When cleavage fracture on a (0001) plane decorated with Ge_Ru substitutional defects in elemental ruthenium (P6_3/mmc, no. 194) (germanium sheet concentration 3.95/nm², equivalent to 1 in every 4 primitive planar cells, neutral supercell, split at an interlayer distance of 2.13 Å) is calculated with RPBE on rescaled r2SCAN geometries (remark: not checked against measurements; may be of another magnetic state), the change in unrelaxed cleavage energy per Ge atom with respect to the pristine crystal is -1.49 eV, the σ_max of the rigid traction–separation curve (estimated at the r²SCAN peak position) is 29.6 GPa and the peak traction change Δσ_max/σ_max,0 relative to the pure crystal (estimated at the r²SCAN peak opening) is -15.1 %.